Simulation summary

compound & system & method & remark & result \\
\hline
SiO$_{2}$/Si(001) interface & Si dangling bond (backed by three Si, a model of the Pb1 centre) with added S (charge 0; spin moment 1 μB; 0.3 Å into the Si from the interface; nearest its centre are Si at 1.0 Å, S at 1.0 Å and Si at 2.2 Å) in a stack & PBEsol on HSE06 geometries & atoms' shifts narrowly missed their lab check; one small model of the interface & defect-induced initial-state Si 2p core-level shift for one atom 4.0 Å from the defect center 0.13 eV; defect-induced initial-state O 1s core-level shift for one atom 4.0 Å from the defect center -0.06 eV; defect-induced initial-state O 1s core-level shift for one atom 4.2 Å from the defect center 0.07 eV; defect-induced initial-state Si 2p core-level shift for one atom 4.4 Å from the defect center 0.02 eV; defect-induced initial-state O 1s core-level shift for one atom 4.4 Å from the defect center -0.06 eV \\
HfO$_{2}$/Si(001) interface & Si dangling bond (backed by three Si) with added Cl (charge 0; at the interface; nearest its centre are Cl at 1.1 Å, Si at 1.1 Å and Si at 2.8 Å) in a stack & PBEsol on HSE06 geometries & atoms' shifts narrowly missed their lab check; one small model of the interface & defect-induced initial-state Si 2p core-level shift for one atom 4.4 Å from the defect center 0.05 eV; defect-induced initial-state Si 2p core-level shift for one atom 4.5 Å from the defect center 0.01 eV; defect-induced initial-state Si 2p core-level shift for one atom 4.9 Å from the defect center -0.01 eV \\
Si$_{4}$O$_{5}$N$_{2}$/Si(001) interface & regular Si-Si bond with added 2 H (charge 0; 1.0 Å into the Si from the interface; nearest its centre are Si at 0.7 Å, H at 0.8 Å and O at 2.0 Å) in a stack & PBEsol on HSE06 geometries & atoms' shifts narrowly missed their lab check; one small model of the interface; a bond of the stack has broken & defect-induced Si 2p XPS binding energy shift in the initial-state approximation for the one atom of the higher-valued of 2 types located 3.3 Å from the center of the defect 0.08 eV; defect-induced initial-state O 1s core-level shift for one atom 3.4 Å from the defect center -0.09 eV; defect-induced initial-state Si 2p core-level shift for one atom 3.5 Å from the defect center -0.01 eV; defect-induced initial-state Si 2p core-level shift for one atom 3.7 Å from the defect center -0.05 eV; defect-induced initial-state O 1s core-level shift for one atom 3.8 Å from the defect center 0.00 eV; defect-induced initial-state Si 2p core-level shift for one atom 4.4 Å from the defect center -0.06 eV \\
SiO$_{2}$ on the (110) surface of Si$_{0.75}$Ge$_{0.25}$ constrained in plane to the silicon lattice & interstitial H (charge -1; 0.1 Å into the Si0.75Ge0.25 from the interface; nearest its centre are H at 0.0 Å, Si at 1.5 Å and O at 2.3 Å) in a stack & PBEsol on HSE06 geometries & atoms' shifts narrowly missed their lab check; one small model of the interface & defect-induced initial-state Si 2p core-level shift for one atom 1.5 Å from the defect center -0.82 eV; defect-induced initial-state O 1s core-level shift for one atom 2.3 Å from the defect center -1.10 eV; defect-induced initial-state O 1s core-level shift for one atom 2.5 Å from the defect center -0.29 eV; defect-induced initial-state Si 2p core-level shift for one atom 2.6 Å from the defect center -0.84 eV; defect-induced initial-state Si 2p core-level shift for one atom 3.0 Å from the defect center -0.37 eV; defect-induced initial-state Si 2p core-level shift for one atom 3.1 Å from the defect center -0.23 eV \\
Si$_{3}$N$_{4}$/GaN (polar faces) & interstitial H (charge +1; 0.2 Å into the amorphous Si3N4 from the interface at the N face (000-1) of GaN; nearest its centre are H at 0.0 Å, N at 1.0 Å and N at 2.3 Å) in a stack & PBEsol on HSE06 geometries & atoms' shifts narrowly missed their lab check; one small model of the interface & defect-induced Si 2p XPS binding energy shift in the initial-state approximation for the one atom of the higher-valued of 2 types located 3.0 Å from the center of the defect 0.39 eV; initial-state ΔBE(N 1s) due to the defect (avg. of 2 atoms, 3.2 Å from defect center) 0.43 eV; defect-induced initial-state N 1s core-level shift for one atom 3.3 Å from the defect center 0.42 eV; initial-state ΔBE(Si 2p) due to the defect (avg. of 2 atoms, 3.3 Å from defect center) 0.32 eV \\
SiO$_{2}$/Al$_{0.25}$Ga$_{0.75}$N (polar faces) & Ga dangling bond (backed by three N) with added F (charge 0; at the interface at the metal face (0001) of Al0.25Ga0.75N; nearest its centre are F at 1.6 Å, Ga at 1.6 Å and O at 1.8 Å) in a stack & PBEsol on HSE06 geometries & atoms' shifts narrowly missed their lab check; one small model of the interface; the passivant doesn't stay bonded at the defect; the defect has rebonded away from its first site & defect-induced initial-state Si 2p core-level shift for one atom 4.2 Å from the defect center -0.13 eV; defect-induced initial-state N 1s core-level shift for one atom 4.2 Å from the defect center 0.04 eV; defect-induced initial-state O 1s core-level shift for one atom 4.2 Å from the defect center -0.35 eV; defect-induced initial-state Ga 2p core-level shift for one atom 4.2 Å from the defect center 0.06 eV; defect-induced initial-state O 1s core-level shift for one atom 4.5 Å from the defect center -0.10 eV; defect-induced initial-state Ga 2p core-level shift for one atom 4.6 Å from the defect center 0.13 eV \\
Si2N2O on Si(001) & O vacancy (charge 0; 0.1 Å into the Si from the interface; nearest its centre are Si at 1.4 Å, Si at 1.4 Å and O at 2.6 Å) in a stack & PBEsol on HSE06 geometries & atoms' shifts narrowly missed their lab check; one small model of the interface & defect-induced initial-state Si 2p core-level shift for one atom 3.5 Å from the defect center -0.01 eV; defect-induced initial-state Si 2p core-level shift for one atom 3.8 Å from the defect center -0.01 eV; defect-induced initial-state O 1s core-level shift for one atom 3.9 Å from the defect center -0.02 eV; defect-induced initial-state Si 2p core-level shift for one atom 3.9 Å from the defect center -0.01 eV; initial-state ΔBE(Si 2p) due to the defect (avg. of 2 atoms, 4.0 Å from defect center) -0.07 eV; defect-induced initial-state N 1s core-level shift for one atom 4.1 Å from the defect center -0.01 eV \\
HfO$_{2}$/SiO$_{2}$ dielectric stack on the (001) surface of Si$_{0.5}$Ge$_{0.5}$ constrained in plane to the Si lattice constant & O vacancy (charge 0; 0.1 Å into the amorphous SiO2 from the Si0.5Ge0.5/SiO2 interface at the channel's upper face; nearest its centre are Si at 1.3 Å, Si at 1.3 Å and O at 2.2 Å) in a stack & PBEsol on HSE06 geometries & atoms' shifts narrowly missed their lab check; one small model of the interface; the alloy is an ordered stand-in & defect-induced initial-state Si 2p core-level shift for one atom 3.5 Å from the defect center 0.04 eV; defect-induced initial-state Si 2p core-level shift for one atom 3.6 Å from the defect center 0.07 eV; defect-induced initial-state Si 2p core-level shift for one atom 3.8 Å from the defect center -0.07 eV; defect-induced initial-state Ge 2p core-level shift for one atom 3.8 Å from the defect center -0.01 eV; initial-state ΔBE(O 1s) due to the defect (avg. of 2 atoms, 3.8 Å from defect center) 0.01 eV; initial-state ΔBE(O 1s) due to the defect (avg. of 2 atoms, 3.9 Å from defect center) -0.05 eV \\
HfO$_{2}$/SiO$_{2}$ dielectric stack on the (001) surface of Si$_{0.75}$Ge$_{0.25}$ constrained in plane to the Si lattice constant & Si dangling bond (backed by one Ge, one O and one Si) with added O (charge -1; 0.3 Å into the amorphous SiO2 from the Si0.75Ge0.25/SiO2 interface at the channel's upper face; nearest its centre are O at 0.8 Å, Si at 0.8 Å and O at 2.0 Å) in a stack & PBEsol on HSE06 geometries & atoms' shifts narrowly missed their lab check; one small model of the interface; the alloy is an ordered stand-in & defect-induced initial-state Si 2p core-level shift for one atom 0.8 Å from the defect center 0.09 eV; defect-induced initial-state O 1s core-level shift for one atom 2.0 Å from the defect center -0.49 eV; defect-induced initial-state Si 2p core-level shift for one atom 2.4 Å from the defect center -0.38 eV; defect-induced initial-state O 1s core-level shift for one atom 2.8 Å from the defect center -1.45 eV; defect-induced initial-state Ge 2p core-level shift for one atom 2.8 Å from the defect center -0.15 eV; defect-induced initial-state Si 2p core-level shift for one atom 2.9 Å from the defect center -0.06 eV \\
Hf0.5Zr0.5O2/SiO2 on Si(001) & O vacancy (charge 0; 0.9 Å into the amorphous Hf0.5Zr0.5O2 from the SiO2/Hf0.5Zr0.5O2 interface nearest the channel's lower face; nearest its centre are Si at 1.4 Å, Zr at 2.2 Å and Zr at 2.2 Å) in a stack & PBEsol on HSE06 geometries & atoms' shifts narrowly missed their lab check; one small model of the interface & defect-induced initial-state Si 2p core-level shift for one atom 1.4 Å from the defect center -0.64 eV; initial-state ΔBE(Zr 3d) due to the defect (avg. of 2 atoms, 2.2 Å from defect center) -0.06 eV; initial-state ΔBE(O 1s) due to the defect (avg. of 2 atoms, 2.4 Å from defect center) 0.22 eV; initial-state contribution to the defect-induced O 1s binding-energy shift ΔE$_{B}$ of an individual atom 2.5 Å from the defect center (algebraically lower of 2 distinct shifts at that distance) -0.32 eV; defect-induced O 1s XPS binding energy shift in the initial-state approximation for the one atom of the higher-valued of 2 types located 2.5 Å from the center of the defect -0.23 eV; defect-induced initial-state O 1s core-level shift for one atom 2.6 Å from the defect center 0.04 eV \\